First-principles data

Compound	System	Method	Remark	Energy of the activated complex relative to the free gas and the bare glass [eV]	Reaction barrier measured from the molecule's most stable state beside the bond [eV]
normal-density SiO2 continuous random network generated by bond switching	reaction Si-O + NH3 → Si-NH2 + H-O of one molecule with one Si-O bond, single typical site: bond length 1.62 Å, Si under attack with 4 O neighbors, departing O with 2 Si neighbors and a bond angle of 157°	rev-vdW-DF2 on r2SCAN+rVV10 geometries	barely checked against measurements; the glass is a bond-switching model; probably about 0.2 eV too low, to judge by coupled cluster on molecules	1.86	1.97